Computed values

formula; system; functional; remark; energy of reaction with all species adsorbed separately [eV]
the reaction NH3* → NH2* + H* on Ir(111) precovered with 2.9 CH2CHCH2 per nm²; 1.03 nm² cell; RPBE//rev-vdW-DF2; not checked against measurements; 0.08
reaction CH3OH* → CH3* + OH* on Rh(111) precovered with 1.9 (MeCp) per nm²; slab area 1.57 × 10⁻¹⁴ cm² per cell; rev-vdW-DF2; not checked against measurements; -0.22